MgPb3SnSe5 (space group R3m), on the lattice of MgPb3SnS5; r2SCAN; density of states within about 0.2 eV of the Fermi level: 0.019 states/eV per atom
monoclinic Ga2AlIn5N8 (space group Cm, No. 8); r2SCAN; formation energy: -0.36 eV per atom